Computed values

formula, symmetry, case, theory, result
HfNbGaC, P-3m1, -, HISS, N(E) within ~0.2 eV of EF 0.231 states/eV per atom
Hf2CuIr, Fm-3m, -, r2SCAN-L, N(E) within ~0.2 eV of EF 0.673 states/eV per atom
VIrPd, P63/mmc, on the lattice of VIrCo, DFT-LDA, N(E) within ~0.2 eV of EF 0.942 states/eV per atom
Ti2MoB2, P4/mbm, -, DFT (PBEsol), N(E) within ~0.2 eV of EF 0.500 states/eV per atom; GH 163.2 GPa; polycrystalline Young's modulus (Hill) 397.1 GPa; single-crystal elastic constant C11 475.1 GPa; single-crystal elastic constant C12 129.2 GPa; single-crystal elastic constant C13 125.3 GPa
CrB-type YGe, Cmcm, +2.4% shear strain between [010] and [100], WC, N(E) within ~0.2 eV of EF 0.515 states/eV per atom; mean Fermi speed 4.478 10⁵ m/s
VRuIrGa, F-43m, -, v2-sregTM, N(E) within ~0.2 eV of EF 0.737 states/eV per atom; mean Fermi speed 1.656 10⁵ m/s; DOS spin polarization near EF 94.25 %; maximum spin magnetic moment on a single atom 0.956 μB
Zr3NbN4, Pm-3m, -, DFT-LDA, N(E) within ~0.2 eV of EF 0.390 states/eV per atom
ScCo3B, Pm-3m, -, BEEF-vdW, N(E) within ~0.2 eV of EF 0.444 states/eV per atom; DOS spin polarization near EF -83.32 %; GH 99.56 GPa; polycrystalline Young's modulus (Hill) 252.2 GPa; single-crystal elastic constant C11 382.9 GPa; single-crystal elastic constant C12 78.50 GPa
MgAuZn2, I4/mmm, -, WC, N(E) within ~0.2 eV of EF 0.215 states/eV per atom; mean Fermi speed 10.44 10⁵ m/s
CoSi2Al6, P-62m, on the lattice of CoGa2Al6, DFT (r2SCAN), N(E) within ~0.2 eV of EF 0.333 states/eV per atom
KAu2SbSe4, I-42m, -, DFT (PBEsol), N(E) within ~0.2 eV of EF 0.557 states/eV per atom
TiMo7, P4/mmm, -, BLYP, N(E) within ~0.2 eV of EF 0.548 states/eV per atom
FeNi4, Immm, +3% biaxial strain in the (100) plane, AM05, N(E) within ~0.2 eV of EF 1.266 states/eV per atom; DOS spin polarization near EF -73.56 %; maximum spin magnetic moment on a single atom 2.747 μB
LaNiN, P4_2/mmc, -, DFT (r2SCAN), N(E) within ~0.2 eV of EF 0.401 states/eV per atom; direction-averaged Drude plasma frequency 1.813 eV; free-carrier plasma energy in the ab plane 1.615 eV; intraband plasma energy for polarisation parallel to the c axis 2.155 eV; ρ × λ (directional average) 45.02 10⁻¹⁶ Ω m²; in-plane ρ0 × λ (⊥ c) 51.29 10⁻¹⁶ Ω m²
In2AlGaN3As, Cm, -, DFT (PBEsol), N(E) within ~0.2 eV of EF 0.122 states/eV per atom
Y3InO, Pm-3m, -, DFT-LDA, N(E) within ~0.2 eV of EF 0.497 states/eV per atom